Calculated properties

Ba4Sr2AlGaO2 (I4/mmm) by GGA-PBEsol => theoretical band gap 0.00 eV
(001) SnGe3 surface (Cmcm, No. 63), film thickness: 6.3 Å, termination: H by r²SCAN => distance between the film's outermost nuclei other than H 4.167 Å, shortest distance between two atoms other than H 2.438 Å
Mg3YCu8 (P1, No. 1), neutral missing copper atom (VCu) (site 3 of 4), 36-atom simulation cell, with respect to the elemental phases by SevenNet-l3i5 (machine-learned potential) => formation energy 1.08 eV
Ba4Mo2S7O (C2/m, No. 12) by r²SCAN => density of states within about 0.4 eV of the Fermi level 0.419 states/eV per atom, energy of mixing from Ba2MoO4 and Ba2MoS4 in the I4/mmm structure -8.717 meV/atom
(11-20) V2CS surface (R-3m, No. 166), 4.6-Å-thick slab by LDA (remark: doubtful: it includes the strain energy of another functional's geometry) => surface energy 2.47 J/m2
Ti2Ru3IrAl2 (P4/mmm, No. 123), neutral ruthenium-on-titanium antisite defect (RuTi), supercell size: 32 atoms by GGA-PBEsol => density of states within about 0.4 eV of the Fermi level 0.388 states/eV per atom
Ni4AgCu4Sn3 (Cm, No. 8), substitutional bismuth on the tin site (BiSn) (next to 2 Ag, 6 Cu and 4 Ni), substitution level 1/9 by r²SCAN => substitution energy 1.11 eV
Y2PtIn, (110) slab, thickness ≈ 10 Å, indices referred to the ordered cell by MVS => theoretical band gap 0.00 eV